DFT results

orthorhombic SrSnO3 (Pnma), interstitial H
functional: derived from HSE06, and from a hydrogen-like model (on r²SCAN's band mass), and from the study of a defect (r²SCAN, against HSE06's band edges)
H⁺ formation energy at the hydrogen donor level: 1.98 eV